First-principles data

Crystal & Space group & System & Theory & Remark & Change in the work of rigid separation from the pure host value, per zirconium atom [eV] & Maximum traction under rigid separation (estimated at the r2SCAN peak-traction opening) [GPa] & Relative shift of the maximum traction from the pure-crystal value, estimated at the opening of maximum traction in r2SCAN [%] \\
\hline
cubic aluminium & No. 225 & (111) cleavage with Zr replacing Al atoms at the fracture plane, Zr coverage 3.63 atoms nm⁻² or 1 per 4 primitive 1×1 cells, no net cell charge, cleavage through a 2.30 Å interlayer gap & r2SCAN+rVV10 on r2SCAN geometries & not checked against measurements & 0.33 & 14.7 & 4.7 \\